Computed values

[optB88-vdW on rev-vdW-DF2 geometries] clean cobalt (0001) surface, ordered monolayer of the thiol C11H24S (R-SH → RS* + ½ H2, R = undecyl), grafting density 3.81 molecules/nm², 1 per simulation cell (remark: not checked against measurements; uncertain by about 0.2 μB): change in spin moment of the ferromagnetic slab upon adsorption = -0.5 μB per molecule